Calculated properties

Ge in place of one Ni atom 5.0 Å below the Ni/Si-terminated NiSi(010) surface, axes b < a < c by rev-vdW-DF2 -> height h of Ge above the top atoms of the bare surface -4.90 Å, off-site displacement of Ge 0.10 Å, shortest Ge–Si distance 2.46 Å, shortest Ge–Ni distance 2.61 Å, q_Bader(Ge) -0.13 e, maximal displacement magnitude among host atoms 0.27 Å